First-principles data

amorphous InGaZnO₄ with a low mass density of 4.75 g cm⁻³, H atom (neighbours In at 2.18 Å (which has 5 O); nearest O at 2.67 and 2.68 Å; H at 0.884 Å) at an O vacancy holding two H (charge +1; as H2; the missing O was bonded to 2 In, 1 Ga and 1 Zn; nearest metals Zn at 2.2 Å, Ga at 2.3 Å, In at 2.6 Å, In at 2.6 Å and Ga at 3.2 Å); r2SCAN (remark: a learned potential made the glass; this form is never the stable one in HSE06); s-orbital spin population in the atom's PAW sphere 0.065 electrons